Computed values

When CuSeO4 (Pnma, No. 62) is calculated with r2SCAN+rVV10, the volume is 12.1 Å³ per atom.
When TiSnSi (P21, No. 4) is calculated with r2SCAN meta-GGA, the volume is 21.6 Å³ per atom.
When NbWB2 (I41md, No. 109) is calculated with r2SCAN meta-GGA, the volume is 10.8 Å³ per atom.
When Ta2MoN (P21/c, No. 14) is calculated with r2SCAN meta-GGA, the volume is 13.9 Å³ per atom.
When Ba2MoO4 (Immm, No. 71) is calculated with r2SCAN+U, the volume is 15.8 Å³ per atom.
We ran r2SCAN+rVV10 on Au2O3Se3S (P21/m, No. 11) and found that its volume is 18.9 Å³ per atom.
When Bi6Po2Te4Se3 (C2/m) is calculated with rev-vdW-DF2, the volume is 33.3 Å³ per atom.
We ran r2SCAN meta-GGA on CaScSiO4F (P212121) and found that its volume is 12.0 Å³ per atom.
When Hf3V7MnAl (P3m1, No. 156) is calculated with r2SCAN meta-GGA, the volume is 16.2 Å³ per atom.
We ran r2SCAN meta-GGA on FeScAl2N4 (Pc, No. 7) and found that its volume is 11.6 Å³ per atom.
When BiThPaO6 (Imm2) is calculated with r2SCAN meta-GGA, the volume is 14.0 Å³ per atom.
We ran r2SCAN+rVV10 on CuMnOSe (P21/m, No. 11) and found that its volume is 15.9 Å³ per atom.
We ran r2SCAN+rVV10 on ZrAg4As3 (P21/m, No. 11) and found that its volume is 18.2 Å³ per atom.
When Ni2ScNbO6 (P21/c, No. 14) is calculated with r2SCAN+U, the volume is 11.1 Å³ per atom.
When CaZn2CoTe4 (P3m1, No. 156) is calculated with r2SCAN meta-GGA, the volume is 27.2 Å³ per atom.
When CaCu4Sn (F-43m, No. 216) is calculated with r2SCAN meta-GGA, the volume is 15.4 Å³ per atom.
When AlRhZrO5 (P21/c) is calculated with r2SCAN meta-GGA, the volume is 10.4 Å³ per atom.
We ran r2SCAN meta-GGA on YCu3O6 (P-3m1, No. 164) and found that its volume is 11.8 Å³ per atom.
When Ni2InSb3 (Pm, No. 6) is calculated with r2SCAN+rVV10, the volume is 22.5 Å³ per atom.
We ran HSE06+D3 on ZrC2O5 (P-1) and found that its volume is 13.2 Å³ per atom.
We ran r2SCAN+rVV10 on HfZrSnO5 (P21/c, No. 14) and found that its volume is 13.0 Å³ per atom.
When K3Mn5Al2Ge2O18 (P21, No. 4) is calculated with r2SCAN+rVV10, the volume is 13.4 Å³ per atom.
When Ca2Cu2O5 (C2/c, No. 15) is calculated with r2SCAN meta-GGA, the volume is 13.1 Å³ per atom.
When Y4CoPd11 (I4/mmm, No. 139) is calculated with r2SCAN meta-GGA, the volume is 17.1 Å³ per atom.